Computed values

Within PBE0-D3(BJ)/SMD//B3LYP-D4, OH⁻-induced splitting of Y(OH)F(H$_2$O)-OY(OH)$_2$(H$_2$O) (Y$_2$O$_3$ model cluster) at its Y–O bond under aqueous conditions (microsolvated by 3 additional H2O, c(etchant) = 1 mol/L, bond hydrolysis) (remark: this method missed its lab check; the change with temperature is unreliable; the metal has fewer neighbors than in many solids, so may react far more easily than its film; the metal may hold too few waters; ωB97M-V's barriers on metals are below measured ones; forms with a further bridge, which can be much lower, were left out) is found to have a log₁₀(k$_{TST}$/s⁻¹) per bond (80 °C, [etchant] = 1 M) of 7.6.

Within ωB97M-V/C-PCM//B3LYP-D4, Al–N bond breaking in AlF$_2$(H$_2$O)-NHAl(OH)$_2$(H$_2$O) (AlN model cluster) by H$_2$O$_2$(aq) with its O–O bond retained (plus 3 explicit H2O, etchant conc. 1 M, route beginning with attachment of the incoming group to the metal) (remark: this method missed its lab check; the change with temperature is unreliable; the metal has fewer neighbors than in many solids, so may react far more easily than its film; the metal may hold too few waters; ωB97M-V's barriers on metals are below measured ones; forms with a further bridge, which can be much lower, were left out) is found to have a log₁₀(k$_{TST}$/s⁻¹) per bond (80 °C, [etchant] = 1 M) of 3.7.

Within PBE0-D3(BJ)/SMD//B3LYP-D4, the aqueous cleavage of the Si-O bond of SiF-O at a corner of the prism Si6O9, on the edge between its two triangles, whose other corners bear H (a cluster model of SiO2) by H3PO4 (3 further explicit waters, etchant at 1 mol/L, associative path) (remark: this method missed its lab check; the change with temperature is unreliable; the vibrations don't confirm a saddle) is found to have a log₁₀(k$_{TST}$/s⁻¹) per bond (80 °C, [etchant] = 1 M) of 1.0 and a log₁₀(k$_{TST}$/s⁻¹) per bond (160 °C, [etchant] = 1 M) of 1.0.

the aqueous cleavage of the Y-O bond of Y(OH)2(H2O)-OSi(OH)3 (a cluster model of a silicate of Y) by F⁻ (3 further explicit waters, etchant at 1 mol/L, a path on which the metal first binds the new group) was studied in LC-ωPBE-D3(BJ)/SMD//B3LYP-D4 (remark: this method missed its lab check; the change with temperature is unreliable; the metal has fewer neighbors than in many solids, so may react far more easily than its film; the metal may hold too few waters; ωB97M-V's barriers on metals are below measured ones; forms with a further bridge, which can be much lower, were left out), where its log₁₀(k$_{TST}$/s⁻¹) per bond (80 °C, [etchant] = 1 M) equals 7.8.

Within r2SCAN-D4/SMD//B3LYP-D4, the aqueous oxidation of the Si-Si bond of SiF3-SiH2BH3⁻ (a cluster model of boron-doped silicon) by HO2⁻ (3 further explicit waters, etchant at 1 mol/L, multistep oxidation) (remark: this method missed its lab check; the change with temperature is unreliable; continuum solvation is poor at so high a charge) is found to have a log₁₀(k$_{TST}$/s⁻¹) per bond (80 °C, [etchant] = 1 M) of 7.8.

Within ωB97M-V/C-PCM//B3LYP-D4, the aqueous cleavage of the Ge-Si bond of Ge(OH)3-SiH3 (a cluster model of SiGe) by OH⁻ with N(CH3)4⁺ (3 further explicit waters, etchant at 1 mol/L, its parts already together, associative path) (remark: this method missed its lab check; the change with temperature is unreliable; ωB97M-V's barriers for Ge and SiGe are far above those from measured etch rates) is found to have a base-10 logarithm of the per-bond Eyring rate in s⁻¹ at 80 °C and a pre-associated etchant concentration of 1 mol L⁻¹ of 0.7.

Within LC-ωPBE-D3(BJ)/SMD//B3LYP-D4, the aqueous cleavage of the Si-Cl bond of Si(SiH3)3-Cl (a cluster model of silicon after a halogen's etch) by OH⁻ (3 further explicit waters, etchant at 1 mol/L, direct path with no adduct) (remark: this method missed its lab check; the change with temperature is unreliable) is found to have a log₁₀(k$_{TST}$/s⁻¹) per bond (80 °C, [etchant] = 1 M) of 5.5.

wet-chemical oxidation of the Si-H bond in SiH$_2$(OH)-H with an aqueous H$_2$O$_2$ solution (3 additional explicit water molecules, 1 M etchant, stepwise oxidation) was studied in ωB97M-V/C-PCM//B3LYP-D4 (remark: this method missed its lab check; the change with temperature is unreliable), where its log₁₀(k$_{TST}$/s⁻¹) per bond (80 °C, [etchant] = 1 M) equals -5.4.

Within DLPNO-CCSD(T)/CBS//B3LYP-D4 plus ωB97M-V/SMD solvation, cleavage of the Si-C bond in SiF$_3$-C$_2$H$_5$ by aqueous OH⁻, a cluster model for as-deposited and plasma-treated low-k dielectrics (3 additional explicit water molecules, 1 M etchant, associative mechanism) (remark: this method missed its lab check; the change with temperature is unreliable) is found to have a log₁₀(k$_{TST}$/s⁻¹) per bond (80 °C, [etchant] = 1 M) of -9.5.

Within PBE0-D3(BJ)/SMD//B3LYP-D4, the cleavage of the Si–O bond in the Ti silicate model cluster SiF$_3$-OTi(OH)$_3$ by aqueous H$_3$PO$_4$ (3 additional explicit water molecules, 1 M etchant, associative mechanism) (remark: this method missed its lab check; the change with temperature is unreliable; the vibrations don't confirm a saddle; the metal has fewer neighbors than in many solids, so may react far more easily than its film; the metal may hold too few waters; forms with a further bridge, which can be much lower, were left out) is found to have a log₁₀(k$_{TST}$/s⁻¹) per bond (80 °C, [etchant] = 1 M) of 3.9 and a log₁₀(k$_{TST}$/s⁻¹) per bond (160 °C, [etchant] = 1 M) of 3.4.

the aqueous cleavage of the Ge-S bond of Ge(OH)3-SGeH3 (a cluster model of sulfur-passivated germanium) by HF (3 further explicit waters, etchant at 1 mol/L, associative path) was studied in ωB97M-V/C-PCM//B3LYP-D4 (remark: this method missed its lab check; the change with temperature is unreliable), where its log₁₀(k$_{TST}$/s⁻¹) per bond (80 °C, [etchant] = 1 M) equals 1.9.

Within ωB97M-V/C-PCM//B3LYP-D4, the aqueous oxidation of the Ge-S bond of GeH2(OH)-SGeH3 (a cluster model of GeS2) by H2O2 (3 further explicit waters, etchant at 1 mol/L, multistep oxidation) (remark: this method missed its lab check; the change with temperature is unreliable; B3LYP-D4 and ωB97M-V disagree, so the saddle may be misplaced; probably too high, as this functional overestimates saddles with a long O-O bond) is found to have a log₁₀(k$_{TST}$/s⁻¹) per bond (80 °C, [etchant] = 1 M) of -11.5.

the Si–Br bond-breaking reaction of Si(SiH$_3$)$_3$–Br, a cluster model for Si following halogen-based etching, with HF$_2$⁻(aq) (2 additional explicit water molecules, 1 M etchant, associative mechanism) was studied in LC-ωPBE-D3(BJ)/SMD//B3LYP-D4 (remark: this method missed its lab check; the change with temperature is unreliable; rough, as its top isn't a saddle), where its log₁₀(k$_{TST}$/s⁻¹) per bond (80 °C, [etchant] = 1 M) equals 6.7.

the aqueous cleavage of the Si-O bond of Si(OH)3-OPO(OH)2 (a cluster model of phosphosilicate glass) by HO2⁻ (keeping its O-O bond) (3 additional explicit water molecules, 1 M etchant, associative mechanism) was studied in r2SCAN-D4/SMD//B3LYP-D4 (remark: this method missed its lab check; the change with temperature is unreliable), where its log₁₀(k$_{TST}$/s⁻¹) per bond (80 °C, [etchant] = 1 M) equals 4.3.

Within r2SCAN-D4/SMD//B3LYP-D4, the aqueous cleavage of the Ti-N bond of Ti(OH)3-NHTi(OH)3 (a cluster model of the oxidised surface of a nitride of Ti) by acetic acid (3 further explicit waters, etchant at 1 mol/L, a path on which the metal first binds the new group) (remark: this method missed its lab check; the change with temperature is unreliable; the metal has fewer neighbors than in many solids, so may react far more easily than its film; the metal may hold too few waters; ωB97M-V's barriers on metals are below measured ones; forms with a further bridge, which can be much lower, were left out) is found to have a log₁₀(k$_{TST}$/s⁻¹) per bond (80 °C, [etchant] = 1 M) of 9.8.

Within ωB97M-V/C-PCM//B3LYP-D4, the wet-etch step in which HF and H$_3$O⁺ in water jointly break the In-O bond of the In$_2$O$_3$ cluster model InF$_2$(H$_2$O)-OIn(OH)$_2$(H$_2$O) (pathway with the new ligand coordinating to the metal first, 3 additional explicit waters, preformed etchant complex at 1 mol/L) (remark: this method missed its lab check; the change with temperature is unreliable; the metal has fewer neighbors than in many solids, so may react far more easily than its film; the metal may hold too few waters; ωB97M-V's barriers on metals are below measured ones; forms with a further bridge, which can be much lower, were left out) is found to have a base-10 logarithm of the per-bond Eyring rate in s⁻¹ at 80 °C and a pre-associated etchant concentration of 1 mol L⁻¹ of 6.9.

Within PBE0-D3(BJ)/SMD//B3LYP-D4, the aqueous cleavage of the Si-C bond of SiF3-CH2NH2 (a cluster model of a low-k film, as made or after a plasma) by OH⁻ (3 further explicit waters, etchant at 1 mol/L, associative path) (remark: this method missed its lab check; the change with temperature is unreliable) is found to have a log₁₀(k$_{TST}$/s⁻¹) per bond (80 °C, [etchant] = 1 M) of -4.4.

Within PBE0-D3(BJ)/SMD//B3LYP-D4, H$_3$PO$_4$-promoted Si–N hydrolysis of the silicon nitride model cluster Si(OH)$_3$-NHSiF$_3$ in water (3 additional explicit water molecules, 1 M etchant, associative mechanism) (remark: this method missed its lab check; the change with temperature is unreliable; ωB97M-V's Si-N barriers are far below those from measured etch rates) is found to have a log₁₀(k$_{TST}$/s⁻¹) per bond (80 °C, [etchant] = 1 M) of 0.5 and a log₁₀(k$_{TST}$/s⁻¹) per bond (160 °C, [etchant] = 1 M) of 0.7.

Within LC-ωPBE-D3(BJ)/SMD//B3LYP-D4, the wet-etch reaction in which HF in water breaks the Si-Si bond of silicon modeled as a SiH(SiH$_3$)$_2$-SiH$_3$ cluster (4 additional explicit water molecules, 1 M etchant, associative mechanism) (remark: this method missed its lab check; the change with temperature is unreliable) is found to have a log₁₀(k$_{TST}$/s⁻¹) per bond (80 °C, [etchant] = 1 M) of -8.4.

Within LC-ωPBE-D3(BJ)/SMD//B3LYP-D4, the aqueous cleavage of the Si-Ge bond of Si(GeH3)(SiH3)(OH)-GeH3 (a cluster model of SiGe) by HF (3 further explicit waters, etchant at 1 mol/L, associative path) (remark: this method missed its lab check; the change with temperature is unreliable; ωB97M-V's barriers for Ge and SiGe are far above those from measured etch rates) is found to have a log₁₀(k$_{TST}$/s⁻¹) per bond (80 °C, [etchant] = 1 M) of -2.3.

Within PBE0-D3(BJ)/SMD//B3LYP-D4, OH⁻-induced splitting of Si(OH)$_3$-N(CH$_3$)SiH$_3$ (SiCN model cluster) at its Si–N bond under aqueous conditions (3 additional explicit water molecules, 1 M etchant, associative mechanism) (remark: this method missed its lab check; the change with temperature is unreliable; ωB97M-V's Si-N barriers are far below those from measured etch rates) is found to have a log₁₀(k$_{TST}$/s⁻¹) per bond (80 °C, [etchant] = 1 M) of 2.6.

the aqueous cleavage of the Hf-O bond of Hf(OH)3-OY(OH)2(H2O) (a cluster model of doped or mixed HfO2) by F⁻ (plus 3 explicit H2O, etchant conc. 1 M, route beginning with attachment of the incoming group to the metal) was studied in ωB97M-V/C-PCM//B3LYP-D4 (remark: this method missed its lab check; the change with temperature is unreliable; the metal has fewer neighbors than in many solids, so may react far more easily than its film; the metal may hold too few waters; ωB97M-V's barriers on metals are below measured ones; forms with a further bridge, which can be much lower, were left out), where its log₁₀(k$_{TST}$/s⁻¹) per bond (80 °C, [etchant] = 1 M) equals 5.6.

Within LC-ωPBE-D3(BJ)/SMD//B3LYP-D4, H$_3$PO$_4$-promoted aqueous hydrolysis of the Si-H bond of the native-oxide-on-silicon model cluster Si(OSiH$_3$)$_2$(SiH$_3$)-H (3 additional explicit water molecules, 1 M etchant, associative mechanism) (remark: this method missed its lab check; the change with temperature is unreliable) is found to have a log₁₀(k$_{TST}$/s⁻¹) per bond (80 °C, [etchant] = 1 M) of -4.0 and a log₁₀(k$_{TST}$/s⁻¹) per bond (160 °C, [etchant] = 1 M) of -3.0.

neutral aqueous hydrolysis of Zr(OH)F$_2$–OZr(OH)$_3$ (a cluster mimicking ZrO$_2$) at the Zr–O bond (+3 explicit H2O, pure H2O, hydrolysis) was studied in r2SCAN-D4/SMD//B3LYP-D4 (remark: this method missed its lab check; the change with temperature is unreliable; the metal has fewer neighbors than in many solids, so may react far more easily than its film; the metal may hold too few waters; ωB97M-V's barriers on metals are below measured ones; forms with a further bridge, which can be much lower, were left out), where its log10(k$_{Eyring}$/s⁻¹) per bond at 80 °C in pure water equals 5.9 and its log10(k$_{Eyring}$/s⁻¹) per bond at 160 °C in pure water equals 7.1.

Within r2SCAN-D4/SMD//B3LYP-D4, the aqueous reaction in which H$_2$O$_2$ combined with HCl oxidizes the silicon–silicon bond of SiH$_2$(SiH$_3$)-SiH$_3$ (a molecular model of silicon) (one-step oxidation by 1 molar preassociated etchant with 3 added explicit waters) (remark: this method missed its lab check; the change with temperature is unreliable; another saddle is lower in this method) is found to have a base-10 logarithm of the per-bond Eyring rate in s⁻¹ at 80 °C and a pre-associated etchant concentration of 1 mol L⁻¹ of -3.5.

the aqueous cleavage of the Ge-Si bond of Ge(OH)F2-SiH3 (a cluster model of SiGe) by F⁻ (3 further explicit waters, etchant at 1 mol/L, associative path) was studied in DLPNO-CCSD(T)/CBS//B3LYP-D4 plus ωB97M-V/SMD solvation (remark: this method missed its lab check; the change with temperature is unreliable; ωB97M-V's barriers for Ge and SiGe are far above those from measured etch rates), where its log₁₀(k$_{TST}$/s⁻¹) per bond (80 °C, [etchant] = 1 M) equals -15.1.

Within LC-ωPBE-D3(BJ)/SMD//B3LYP-D4, the aqueous cleavage of the In-O bond of In(OH)2(H2O)-OZn(OH)(H2O)2 (a cluster model of an oxide of In, Ga, Zn or Sn, such as IGZO or ITO) by oxalic acid (plus 3 explicit H2O, etchant conc. 1 M, route beginning with attachment of the incoming group to the metal) (remark: this method missed its lab check; the change with temperature is unreliable; the metal has fewer neighbors than in many solids, so may react far more easily than its film; the metal may hold too few waters; ωB97M-V's barriers on metals are below measured ones; forms with a further bridge, which can be much lower, were left out) is found to have a log₁₀(k$_{TST}$/s⁻¹) per bond (80 °C, [etchant] = 1 M) of 5.9.

Within ωB97M-V/C-PCM//B3LYP-D4, the reaction in which HF$_2$⁻ cleaves the B–O bond of the borosilicate glass model fragment B(OH)$_2$-OSi(OH)$_3$ in an aqueous medium (6 additional explicit water molecules, 1 M etchant, associative mechanism) (remark: this method missed its lab check; the change with temperature is unreliable) is found to have a log₁₀(k$_{TST}$/s⁻¹) per bond (80 °C, [etchant] = 1 M) of 5.7.

the Sn-O cleavage reaction in the wet etch of Sn silicate by aqueous HF$_2$⁻ (model cluster Sn(OH)$_3$-OSi(OH)$_3$) (plus 3 explicit H2O, etchant conc. 1 M, route beginning with attachment of the incoming group to the metal) was studied in LC-ωPBE-D3(BJ)/SMD//B3LYP-D4 (remark: this method missed its lab check; the change with temperature is unreliable; the metal has fewer neighbors than in many solids, so may react far more easily than its film; the metal may hold too few waters; ωB97M-V's barriers on metals are below measured ones; forms with a further bridge, which can be much lower, were left out), where its log₁₀(k$_{TST}$/s⁻¹) per bond (80 °C, [etchant] = 1 M) equals 6.0.

Within PBE0-D3(BJ)/SMD//B3LYP-D4, H$_3$PO$_4$-assisted hydrolysis of the Si–Ge bond in the SiGe cluster model Si(GeH$_3$)$_2$(OH)-GeH$_3$ in aqueous solution (3 additional explicit water molecules, 1 M etchant, direct pathway without adduct formation) (remark: this method missed its lab check; the change with temperature is unreliable; ωB97M-V's barriers for Ge and SiGe are far above those from measured etch rates) is found to have a log₁₀(k$_{TST}$/s⁻¹) per bond (80 °C, [etchant] = 1 M) of -3.2 and a log₁₀(k$_{TST}$/s⁻¹) per bond (160 °C, [etchant] = 1 M) of -2.4.

the aqueous cleavage of the Al-O bond of [Al(OH)3-OSi(OH)3]⁻ (a cluster model of a silicate of Al) by H2O2 (keeping its O-O bond) (plus 3 explicit H2O, etchant conc. 1 M, route beginning with attachment of the incoming group to the metal) was studied in LC-ωPBE-D3(BJ)/SMD//B3LYP-D4 (remark: this method missed its lab check; the metal has fewer neighbors than in many solids, so may react far more easily than its film; the metal may hold too few waters; ωB97M-V's barriers on metals are below measured ones; forms with a further bridge, which can be much lower, were left out), where its log₁₀(k$_{TST}$/s⁻¹) per bond (25 °C, [etchant] = 1 M) equals 0.3.

the aqueous peroxyacetic-acid/HF oxidation of the Ge-Si bond in GeH$_3$-SiH$_3$ (a SiGe cluster model) (one-step oxidation by 1 molar preassociated etchant with 3 added explicit waters) was studied in PBE0-D3(BJ)/SMD//B3LYP-D4 (remark: this method missed its lab check; the change with temperature is unreliable; ωB97M-V's barriers for Ge and SiGe are far above those from measured etch rates), where its base-10 logarithm of the per-bond Eyring rate in s⁻¹ at 80 °C and a pre-associated etchant concentration of 1 mol L⁻¹ equals -3.9.